Simulation summary

- Mo₂C (Pbcn, No. 60), ruthenium diffusion via vacancies, on the Mo site, paired with a V_Mo, axes a < c < b: r²SCAN (remark: not checked against measurements; a lower path may be missing; activation energies built on it missed their lab check) diffusion barrier along [001] 2.71 eV, upper bound on Em for in-plane migration in (010) 2.86 eV, Em (3D), upper bound 2.87 eV, energy of the highest solute–vacancy exchange transition state above the lowest-energy solute–vacancy pair 2.71 eV
- Al adatom on the (210) surface of fcc Al, ideal unreconstructed surface, larger cell, N_sites = 180: RPBE (remark: the same calculation in r2SCAN missed its lab check; this ideal face wouldn't be stable in equilibrium) diffusion barrier Em along [001] 0.55 eV, migration energy perpendicular to [001] 0.67 eV
- Nb (Im3̄m, No. 229), Bᵢ migration, path: the lowest for long-range travel: GGA-PBEsol (remark: an unconfirmed saddle) migration barrier Em 0.91 eV
- diffusion of the interstitial H along the Σ5 (001) twist grain boundary in diamond-cubic Si, charge state q = 0: GGA-PBEsol (remark: not checked against measurements; a lower path may exist) diffusion barrier along [310] 0.49 eV, lowest activation energy for migration along the boundary minus that in the bulk 0.26 eV, migration barrier in the easiest direction minus the bulk's, plus the segregation energy -0.28 eV
- diffusion of the Sc vacancy in bulk Al3Sc: RPBE+D4 (remark: the same calculation in r2SCAN missed its lab check) migration activation energy 3.58 eV
- Ta (Im3̄m, No. 229), Coᵢ migration: r²SCAN (remark: not checked against measurements; activation energies built on it missed their lab check) activation energy for migration in three dimensions 0.04 eV
- HfN (Fm3̄m, No. 225), aluminum diffusion via vacancies, N-site substitutional–vacancy pair, vacancy also on the N site: HSE06 on r2SCAN geometries (remark: not checked against measurements; a hybrid on so coarse a k-mesh is unreliable in a metal; activation energies built on it missed their lab check) activation energy for migration in three dimensions 2.85 eV, energy of the highest solute–vacancy exchange transition state above the lowest-energy solute–vacancy pair 2.85 eV
- zinc-blende GaAs (F4̄3m, No. 216), Hᵢ migration, path: the lowest for long-range travel, charge -1: r²SCAN migration barrier Em 0.94 eV